DFT results

Q: What does rev-vdW-DF2 give for atomic O on the Si-terminated MnP-type RhSi(011) surface (axes b < a < c, 1.3 O atoms/nm², most stable site)?
A: The O vib. freq. (fixed host, min. of 3 modes) is 168 cm^-1, the middle of the three vibrational frequencies of O (host atoms fixed) is 273 cm^-1 and the O local vibrational mode (LVM) frequency, highest of three, host frozen is 741 cm^-1.

Q: What does r²SCAN give for an added oxygen atom in amorphous Ir45Ta55 (in one cell, at the highest saddle of the easiest endless path, with nearby atoms Ta 2.01, Ta 2.04, Ta 2.12, Ir 2.21 Å away) (remark: a learned potential made the glass; no mode is imaginary here, as the unstable one also moves the host)?
A: The ω_min of the three O vibrational modes in the frozen-host approximation is 268 cm^-1, the O vibrational frequency (host atoms fixed, middle of three modes) is 414 cm^-1 and the ν_max of the three O modes (host fixed) is 537 cm^-1.

Task: estimate the r²SCAN result for an added oxygen atom in amorphous Ta50C25N25 (in one cell, at the highest saddle of the easiest endless path, with nearby atoms Ta 2.04, Ta 2.08, Ta 2.09 Å away) (remark: a learned potential made the glass; no mode is imaginary here, as the unstable one also moves the host).
Answer: ω_min of the three O vibrational modes in the frozen-host approximation 67 cm^-1, O vibrational frequency (host atoms fixed, middle of three modes) 423 cm^-1 and ν_max of the three O modes (host fixed) 677 cm^-1